r²SCAN on HSE06 geometries predicts that nitrogen at the phosphorus position complexed with a vacancy on the phosphorus sublattice in indium phosphide (charge 0, spin 1/2, about C1 symmetry, nucleus: In with 4 P at 2.56 to 2.57 Å, 4.27 Å from the atom with the most spin) (remark: this charge is never the stable one; the isotropic part lacks core polarization; in a test radical the isotropic part was over 25% off the all-electron value) has an isotropic hyperfine coupling constant a_iso for ¹¹⁵In of 104 MHz and a b(¹¹⁵In) (A∥ = a + 2b) of 5.17 MHz.
DFT-HSE06 predicts that hafnium at the indium position complexed with a vacancy on the indium sublattice in bixbyite indium oxide [Ia-3] (charge -1, spin 1/2, on the In site with 6 O at a mean 2.18 Å and the In site with 6 O at a mean 2.19 Å, about C1 symmetry, nucleus: In with 6 O at 2.12 to 2.22 Å, 2.16 Å from the atom with the most spin) (remark: this charge is never the stable one; the isotropic part lacks core polarization) has an isotropic hyperfine coupling constant a_iso for ¹¹⁵In of -120 MHz and a b(¹¹⁵In) (A∥ = a + 2b) of -2.09 MHz.